Calculated properties

At the PBE0 level, Re2HfS3Se2Te (space group Cm) (-1.6% biaxial strain parallel to (001)) (remark: doubtful: the step to a band edge, which was taken from another method's bands, may not hold here) shows a calculated electronic band gap of 1.64 eV.